low-density a-InGaZnO₄ model with ρ = 5.53 g·cm⁻³, O atom (bonded to 1 In, 1 Ga and 1 Zn at 1.79 to 2.14 Å), defect-free, quenched sample 8 | r2SCAN with semicore states (remark: such values missed their lab check; a learned potential made the glass) | quadrupole coupling C_Q of ¹⁷O: 5.41 MHz